DFT results

## corundum-type Ga$_2$O$_3$, Al substituting for Ga (Al$_{\mathrm{Ga}}$), charge-neutral
DFT-HSE06 results
distance from Al to O (the 3 nearest O): 1.88 Å
stretching force constant between Al and O (the 3 nearest O): 4.6 eV/Å²
distance from Al to O (the 4th to 6th nearest O): 1.99 Å
stretching force constant between Al and O (the 4th to 6th nearest O): 0.8 eV/Å²

## gas-phase reaction ZnH2 + H2S → ZnH(SH) + H2
PBE0-D3(BJ) results
remark: not checked against measurements; the barrier from the reactants' complex may be much higher
activation enthalpy at 298 K (one step, from separated reactants): 45.1 kJ/mol
activation entropy at 298 K and 1 bar (one step, from separated reactants): -113 J/(mol K)

## C1 Ti1 (Fm$\bar{3}$m), H hopping between interstitial positions
RPBE on rescaled r2SCAN geometries results
remark: not checked against measurements
migration barrier for diffusion in three dimensions (without zero-point energy): 0.50 eV
migration barrier for diffusion in three dimensions (with zero-point energy from r2SCAN): 0.29 eV

## Ba1 Ir1 P1 (P2$_1$3), crystal structure from r2SCAN
PBEsol + Boltzmann transport with a constant relaxation time results
remark: the same calculation in r2SCAN missed its lab check on Hall coefficients for a constant mean free path
ordinary weak-field Hall coefficient at 295 K (negative if electron-like): 12.9 ×10⁻¹⁰ m³/C

## Si_Al at the 180° domain wall parallel to (10$\bar{1}$0) in hexagonal wurtzite AlN, IDB* (zigzag), biaxial (0001) strain of +4%, defect charge state +1, areal density on the wall 1/(94 Å²), wall motion with no bowing or kinks allowed
PBEsol on r2SCAN+rVV10 geometries results
remark: not checked against measurements; uncorrected for its images' field, which can attract the wall
barrier for the wall to step through the defect (easier direction): 2.208 eV
barrier for the wall to step through the defect (harder direction): 2.354 eV
highest overall climb for the wall to pass the defect (easier direction): 2.293 eV
highest overall climb for the wall to pass the defect (harder direction): 2.354 eV

## gaseous AlMe2(Me-amd), name: (N,N'-dimethylacetamidinato)dimethylaluminium
B2GP-PLYP-D3(BJ)//ωB97X-D3(BJ) results
remark: not checked against measurements; the ion is at best metastable; a dipole-bound anion wouldn't show in this basis
adiabatic electron affinity: -0.72 eV

## dissociation of IrOCl$_4$ into IrOCl$_3$ and Cl in the gas phase
r2SCAN-D4//ωB97X-D3(BJ) results
remark: not checked against measurements
bond dissociation energy at 0 K: 1.76 eV

## Si(110) with adsorbed H covering the rest of the surface, band of the bend of SiH bonded to three Si (4 modes per cell) at the reacting site before the step Si2H5* → SiH* + SiH4(g) (at two bonded surface atoms (Si-Si2H5 and Si-H)), lateral cell size 1.3 nm²
DFT-PBEsol results
remark: not checked against measurements; rough, from few k-points
infrared intensity (per cell, summed over both in-plane directions): 1000 km/mol

## amorphous 3:1:2 indium-gallium-zinc oxide, O atom (bonded to 2 In and 1 Zn; 3.15 Å from the defect) at an O vacancy (charge +2; the missing O was bonded to 1 In, 1 Ga and 2 Zn; nearest metals Zn at 2.3 Å, In at 2.7 Å, Zn at 2.7 Å, Ga at 2.9 Å and Ga at 3.3 Å)
HSE06 on r2SCAN geometries results
remark: such values missed their lab check; a learned potential made the glass
quadrupole coupling C_Q of ¹⁷O: 4.76 MHz

## ZrO2 (P42/nmc), interstitial C, with the pure elements as reservoirs
DFT-HSE06 results
remark: a lower state may be missing; not checked against measurements
formation energy with Fermi level in mid gap: 2.36 eV
most stable charge with Fermi level in mid gap: 4 e
formation energy with Fermi level at valence band top (charge +4): -9.12 eV
formation energy with Fermi level at valence band top (charge +2): -1.61 eV
formation energy with Fermi level at valence band top (charge 0): 6.46 eV

## F-for-O substitution in amorphous In-Zn oxide with 1 In to every 3 Zn, charge +1, as a fluoride ion, with F bonded to Zn at 2.08 Å, Zn at 2.18 Å, Zn at 2.20 Å, Zn at 2.36 Å
DFT-r2SCAN results
remark: a learned potential made the glass
highest harmonic wavenumber of the defect's atoms, with the host held: 292 cm-1
Bader charge of that F: -0.80 e

## gas-phase reaction HfMe4 + H2O → HfMe3(OH) + CH4
r2SCAN-D4//PBE0-D3(BJ) results
remark: not checked against measurements; a structure keeps a stray imaginary mode; the reactants first form a complex; the barrier from the reactants' complex may be much higher
activation enthalpy at 298 K (one step, from separated reactants): -19.5 kJ/mol